compound  space group  theory  D_calc [g/cm³]  energy above the convex hull of competing phases [meV per atom]  cohesion energy [eV per atom]  electronic DOS g(EF) [per eV per atom]
Bi2GaZr5  No. 63  r²SCAN+rVV10  8.74  44  5.29  0.62
CaNi5N4  R-3m  DFT (r2SCAN)  6.04  245  4.44  0.58